Calculated properties

Hf3Pd2CuAl3 [P-62m]
functional: DFT-r2SCAN
maximum ρλ over the transport axes: 41.2 ×10⁻¹⁶ Ω m²

MoAlSb [I4mm]
functional: DFT-r2SCAN
maximum ρλ over the transport axes: 117 ×10⁻¹⁶ Ω m²

Rb5PdAuO2 [P4/mmm]
functional: r2SCAN+rVV10
maximum ρλ over the transport axes: 300 ×10⁻¹⁶ Ω m²

Ta6CrPt [I4/mmm]
functional: DFT-r2SCAN
maximum ρλ over the transport axes: 19.9 ×10⁻¹⁶ Ω m²

antimony (Sb) [Cmce]
functional: r2SCAN+rVV10
maximum ρλ over the transport axes: 135 ×10⁻¹⁶ Ω m²

Ta5Nb6W [Immm]
functional: DFT-r2SCAN
maximum ρλ over the transport axes: 6.63 ×10⁻¹⁶ Ω m²

Ti8C4O3N [R-3m]
functional: DFT-r2SCAN
maximum ρλ over the transport axes: 17.7 ×10⁻¹⁶ Ω m²

Y2PdPt3In2 [P3m1]
functional: DFT-r2SCAN
maximum ρλ over the transport axes: 19.4 ×10⁻¹⁶ Ω m²